r2SCAN+rVV10 shifted to the HSE06 gap predicts that C₁₂H₃₄B₁₂N₄ [P-1] has a refractive index in the long-wavelength limit of 1.73, an electronic dielectric constant of 2.98, a n at 589 nm of 1.75, a long-wavelength birefringence of 0.121, a birefringence Δn at 589 nm of 0.131 and an Abbe value of 41.
r²SCAN gives Pd₄SnSi₃ [Pm] a Si 3p orbital occupancy per atom of 2.7 and a mean energy of the filled silicon 3p states measured from the Fermi level of -4.19 eV.